First-principles data

compound & space group & system & theory & calculated bandgap energy [eV] \\
\hline
LaNi$_{2}$Mg & R$\bar{3}$m, No. 166 & using the LaNi$_{2}$In cell parameters & HSE06 & 0.0 \\